First-principles data

crystal; space group; system; method; remark; result
bare β-Ga2O3(010); -; "C atom (in C4H12N2Si; bonded to 3 H and N; C-N 1.50 Å) of reacted SiH(NMe2)3 (split into C4H12N2Si (on Ga and O), H (on Ga) and C2H6N (on Ga)), coverage 0.73 per nm²"; PBEsol ΔSCF on r2SCAN+rVV10 geometries; "its lab check passed, but had no case like this; the surface is metastable, as it has a lower form; other products may be lower"; C 1s core-level binding energy (CLBE, from the surface's pre-adsorption vacuum level, aligned to one measured peak) 291.76 eV
tetragonal Ti2CN; I41/amd, tetragonal; boron diffusing interstitially; PBEsol on rescaled r2SCAN geometries; not checked against measurements; "energy barrier to diffusion parallel to the (001) plane uncorrected for zero-point vibrations 1.32 eV; E_m in the (001) plane (incl. r2SCAN ZPE) 1.31 eV"
α-cristobalite SiO2(101) slab bearing 4.9 single silanols (≡Si-OH) per square nanometer of surface; -; "band of the symmetric Si-N stretch of N bonded to two C and Si (mixed with the Si-C stretch of CH3 bonded to Si; symmetric N-C stretch of CH3 bonded to N; one mode per cell) at the reacting site after the step O-H* + SiMe2(NMe2)2 → O-SiMe(NMe2)2* + CH4, supercell cross-section 1.6 nm²"; r2SCAN+rVV10; "the product may have lower forms; less sure, as it couples to atoms that were held"; band composition (share of the assigned motion) 37 %
OH- and NH-covered beta-phase Si3N4(0001) (6.0 and 6.0 per nm², respectively); -; "F atom (bonded to Mo; accepting 2 H bonds from N) of intact adsorbed MoF6, surface concentration Γ = 0.67 nm⁻²"; PBEsol ΔSCF on r2SCAN+rVV10 geometries; "its lab check passed, but had no case like this; the surface is metastable, as it has a lower form; a bond of the surface opens; less sure, as electrons probably drifted into a level that the hole pulls down"; F 1s core-level binding energy (CLBE, from the surface's pre-adsorption vacuum level, aligned to one measured peak) 689.63 eV
chlorine-passivated Si(100)-2×1 surface with a single Cl on every dimer atom; -; "F atom (in F5Ta; bonded to Ta, and to Si of the surface) of reacted TaF5 (turned into ClF5Ta (with Cl from the slab, on Si)), surface concentration Γ = 0.85 nm⁻²"; r2SCAN ΔSCF on r2SCAN+rVV10 geometries; "its lab check passed, but had no case like this; other products may be lower"; F 1s core-level binding energy (CLBE, from the surface's pre-adsorption vacuum level, aligned to one measured peak) 692.19 eV
amorphous indium-gallium oxide (1:2 In:Ga); -; "In atom (with a share of the trapped electrons; neighbours O at 2.08, 2.15, 2.37 and 2.37 Å; nearest metal In at 2.86 Å; 4.79 Å from the defect) at interstitial H (charge -1; as a hydroxyl; nearest metals Ga at 2.5 Å, Ga at 2.5 Å, Ga at 2.5 Å, Ga at 2.6 Å and In at 2.8 Å)"; r2SCAN ΔSCF; "not checked against measurements; a learned potential made the glass; metals trap two of the electrons, and in HSE06 such forms are almost never as stable as charge +1; includes a lasting rearrangement of the glass; without the cell's charged background, about 0.2 eV higher per unit of positive charge"; ΔE_B(In 3d) with respect to the pristine-film In average -0.40 eV
amorphous In-Ga-Zn oxide (In:Ga:Zn = 10:1:1); -; "In atom (bonded to 6 O; 3.12 Å from the defect) at interstitial H (charge +1; as a hydroxyl; nearest metals In at 2.5 Å, In at 2.6 Å, In at 2.6 Å, In at 2.8 Å and In at 3.1 Å)"; HSE06 on r2SCAN geometries; "such values missed their lab check, which had only other elements; a learned potential made the glass; includes a lasting rearrangement of the glass; the sign means little, as η is near 1"; nuclear quadrupole interaction constant C_Q(¹¹⁵In) -176 MHz
Mg and Zr co-doped wurtzite Al0.75Sc0.25N (8.33% and 8.33% of cation sites, respectively); -; cell and ions relaxed to zero stress, single Al28Sc12Zr4Mg4N48 SQS cell; HSE06 on r2SCAN+rVV10 geometries; this method missed its lab check; calculated band gap (counting any defect levels) 3.42 eV
pristine copper (100) substrate; -; S atom (bonded to H and C, and to 2 Cu of the surface) of intact adsorbed EtSH, surface concentration Γ = 0.99 nm⁻²; r2SCAN ΔSCF on r2SCAN+rVV10 geometries; its lab check passed, but had no case like this; E_B(S 2p3/2) (E_F = 0, calibrated to one experimental line) 164.03 eV
VOCl3 + AlH(CH3)2 → VH(O)Cl2 + Al(CH3)2Cl (gas-phase ligand exchange); -; -; ωB97X-D3(BJ); -; "length of the reacting V–Cl bond in the first reactant 2.12 Å; Mayer bond order in reactant 1 of the V–Cl bond involved in the reaction 1.12; Hirshfeld charge of V in the first reactant 0.45 e; d(Al–H) of the reacting bond in the second reactant 1.59 Å; MBO(Al–H) for the reacting bond in the second reactant 0.94; Hirshfeld partial charge on the Al atom of the second reactant 0.55 e"
pristine molybdenum (110) substrate; -; Co atom (bonded to H and 4 C, and to 3 Mo of the surface) of intact adsorbed dicobalt hexacarbonyl tert-butylacetylene, surface concentration Γ = 0.65 nm⁻²; r2SCAN+rVV10; partly dissociated, with a bond stretched by over 18%; "Co–H bond length 1.60 Å; minimum bond distance r_min(Co–C) 1.75 Å; largest bond length d(Co–C) 2.06 Å; distance from Co to the nearest surface Mo atom 2.58 Å; largest Co(adsorbate)–Mo(surface) bond distance 2.72 Å; vertical offset Δz from the highest non-H atom of the pre-adsorption surface 2.2 Å"
adsorbate-free cubic-phase TaN(100) with structural distortion; -; "surface Ta atom (bonded to 5 N, and to Cl of the adsorbate; 0.5 Å below the adsorbate-free surface's top heavy atom) beside reacted SiH3Cl (split into SiH2 (on N and Ta), H (on Ta) and Cl (on Ta)), surface concentration Γ = 0.65 nm⁻²"; RPBE ΔSCF on r2SCAN+rVV10 geometries; "its lab check passed, but had no case like this; the thin slab distorts; the surface is metastable, as it has a lower form; the slab is probably too thin, so it may be 0.4 eV off; its calibration, in a metal, may not carry over; other products may be lower"; E_B(Ta 4f7/2) (E_F = 0, calibrated to one experimental line) 23.86 eV
Mo-site Nb next to a S-site C in an unsupported 2H-MoS2 monolayer; -; -; rev-vdW-DF2; not checked against measurements; formation energy when neutral (from bcc Nb, graphite, bcc Mo and α-S) 3.50 eV
SiO2 on the polar planes of GaN; -; "N vacancy with added O (charge -1; 1.4 Å into the GaN from the interface at the Ga face (0001) of GaN; nearest its centre are O at 0.0 Å, Ga at 1.9 Å and Ga at 1.9 Å) in a stack"; PBEsol on HSE06 geometries; "atoms' shifts narrowly missed their lab check; one small model of the interface"; defect-induced initial-state ΔE_B(Ga 2p) for one atom at a distance of 3.5 Å from the defect center -0.21 eV
hexagonal lanthanum oxide; P-3m1, trigonal; substitutional yttrium impurity at the lanthanum site next to a substitutional germanium impurity at the lanthanum site (Y_La–Ge_La), charge 0, spin 1/2, about Cs symmetry, nucleus: Ge with 4 O at 1.88 to 1.93 Å, part of the defect and with the most spin; r2SCAN on HSE06 geometries; "this charge is never the stable one; the isotropic part lacks core polarization"; "isotropic hyperfine coupling A_iso of the ⁷³Ge nucleus -686 MHz; ⁷³Ge dipolar hyperfine constant T (A∥ = a_iso + 2T) -12.4 MHz"
single Ti interstitial in silicon-rich amorphous SiN:H with 13% H content; -; in charge state +2, E_F = (E_VBM + E_CBM)/2, averaged over the most favourable site per cell; HSE06 on r2SCAN geometries; "not checked against measurements; the glass is a bond-switching model"; E_sol (ref. free Ti atom) -2.89 eV
amorphous Na2Si2O5; -; reaction Na-O + NH3 → Na-NH2 + H-O of one molecule with one Na-O bond, at one 2.28 Å bond picked as typical, with the attacked Na bonded to 5 O, and the leaving O to 1 Si and 3 Na at angles of 86°, 99° and 134° to the bond; PBE0-D3(BJ) on r2SCAN+rVV10 geometries; a learned potential made the glass; "calculated E_LUMO − E_HOMO at Γ for the starting cell without the molecule 6.20 eV; calculated supercell band gap at Γ with the unreacted molecule nearby 5.98 eV; calculated electronic gap of the cell at k = 0 in the transition state (TS) 4.88 eV; calculated band gap E_g of the simulation cell (Γ point, product) 4.68 eV"
the gas-phase protolysis Ga(CH3)3 + PH3 → Ga(CH3)2(PH2) + CH4; -; -; transition-state theory with Eckart tunneling on ωB97M-V//ωB97X-D3(BJ); this method missed its lab check on rates; "log10 of the fraction of collisions leading to reaction at 100 °C (high-pressure limit) -20.2; log10 of the fraction of collisions leading to reaction at 200 °C (high-pressure limit) -16.8; log10 of the fraction of collisions leading to reaction at 300 °C (high-pressure limit) -14.6; log10 of the fraction of collisions leading to reaction at 400 °C (high-pressure limit) -13.0"
InSb (F-43m) at a substitutional S doping level of 2.3×10²⁰ cm⁻³ (Sb-site dopant fraction x = 1.56%); -; neutral dopant superlattice, r2SCAN+rVV10 cell parameters of the undoped host; r²SCAN; not checked against measurements; spin-orbit-induced change in the band-filling energy E_F − E_c of the undoped host at equivalent rigid-band electron doping -0.123 eV
gaseous Si(SiH3)Cl2; -; name: dichloro(silyl)silicon; binary-encounter-Bethe (BEB) theory on G0W0 levels//ωB97X-D3(BJ); not checked against measurements; "total ionisation cross section σ_ion for 10 eV electrons 0.198 Å²; total ionisation cross section σ_ion for 12 eV electrons 0.564 Å²; total ionisation cross section σ_ion for 15 eV electrons 2.54 Å²; total ionisation cross section σ_ion for 20 eV electrons 6.38 Å²; total ionisation cross section σ_ion for 30 eV electrons 11.3 Å²; total ionisation cross section σ_ion for 50 eV electrons 14.5 Å²"
Ti substituting for Co at the B20 CoSi(001)/O-terminated α-quartz SiO2(0001) coincidence interface; -; areal solute density 1/1.54 nm⁻², commensurate 8:7 surface cells, θ = 0°, ε(SiO2) = 2.9%, 1.8%; r²SCAN; "this method missed its lab check; an idealized interface, with no sites tried inside the SiO2; the partner has distorted; r2SCAN probably overstates its magnetism; the host has moments that may be an artifact; the interface was relaxed in a higher electronic state; the conductor would break within itself first; the fracture surfaces are metastable; the bare oxygen-rich face may have a lower form"; "Δ(2γ_int) per solute atom in the Rice-Wang model, solute on the CoSi fracture surface (negative = embrittling) -0.02 eV; change in ideal work of separation per unit area on solute segregation, solute remaining on the CoSi surface 0.00 J m⁻²"
4H-silicon carbide; -; substitutional germanium impurity at the silicon site next to a substitutional boron impurity at the carbon site (Ge_Si–B_C), 4H polytype, charge 0, spin 1/2, on the hexagonal site of Si and the quasi-cubic site of C, about C1 symmetry, nucleus: Ge with 3 C at 1.94 to 1.99 Å and 1 B at 2.01 Å, part of the defect, 2.01 Å from the atom with the most spin; HSE06; -; "⁷³Ge NQCC (eQV_zz/h) -22.4 MHz; quadrupolar asymmetry parameter η_Q 0.62; site spin magnetisation (Voronoi-cell integration) 0.068 electrons; integrated s spin density inside the atomic PAW sphere 0.002 electrons; net p-electron spin within the atom's projector augmented-wave sphere 0.061 electrons; N_d↑ − N_d↓ in the atom's PAW sphere 0.009 electrons"
O vacancy with added NH near the interface of SiO2 on relaxed Si0.25Ge0.75(001); -; a-SiO2 side of interface 1, d = 0.0 Å; HSE06; "one site in one model; not checked against measurements"; "free-radical NH binding energy (positive for binding), total charge 0 unchanged 5.15 eV; ΔE_b (positive if bound) relative to a free NH radical for E_F = E_VBM(Si0.25Ge0.75) 5.15 eV; binding energy relative to an isolated NH radical (positive if bound), E_F at the middle of the Si0.25Ge0.75 gap 5.15 eV; ΔE_b (positive if bound) relative to a free NH radical for E_F = E_CBM(Si0.25Ge0.75) 5.15 eV"
wurtzite aluminum nitride; P63mc, hexagonal; substitutional zinc impurity at the aluminum site next to a substitutional calcium impurity at the aluminum site (Zn_Al–Ca_Al), charge -1, spin 1/2, about Cs symmetry, nucleus: Al with 4 N at 1.86 to 1.89 Å, 1.86 Å from the atom with the most spin, mean of 2 alike; HSE06; -; "²⁷Al nuclear quadrupole coupling constant (NQCC) -4.13 MHz; quadrupolar asymmetry parameter η_Q 0.71; site spin magnetisation (Voronoi-cell integration) -0.002 electrons; integrated s spin density inside the atomic PAW sphere -0.003 electrons; net p-electron spin within the atom's projector augmented-wave sphere -0.006 electrons; N_d↑ − N_d↓ in the atom's PAW sphere 0.004 electrons"